{"compound": "V3Fe", "space_group": "Pm-3n", "system": "(001)-plane biaxial strain: -2.25%, cell clamped out of plane", "method": "r²SCAN", "softest optical mode frequency at q = 0 (negative if unstable) [cm⁻¹]": 188.9}
{"compound": "Nb2Os", "space_group": "P-3m1", "method": "HSE06", "calculated energy gap [eV]": 0.00}
{"compound": "Rb2K2BeAsP", "space_group": "R3m", "method": "SCAN", "effective mass of electrons [m₀]": 0.30}
{"compound": "rutile-type ZrO2", "system": "+3% equibiaxial strain in (001)", "expt.": "unstrained ZrO2 (fluorite, Fm-3m): thermal conductivity = 2.1 W/(m K); unstrained ZrO2 (phase not stated): thermal conductivity = 2 W/(m K) (ceramic, stabilised), thermal conductivity = 2.1 W/(m K) (ceramic, 298 K)", "method": "PET-MAD-S 1.6 (machine-learned potential)", "isotropic average of the lattice thermal conductivity tensor at 300 K [W m⁻¹ K⁻¹]": 12.14, "lattice thermal conductivity perpendicular to the c axis at 300 K [W m⁻¹ K⁻¹]": 9.517, "lattice thermal conductivity parallel to c (300 K) [W m⁻¹ K⁻¹]": 17.39, "isotopically pure lattice thermal conductivity κ_pure at 300 K, averaged over x, y and z [W m⁻¹ K⁻¹]": 12.28}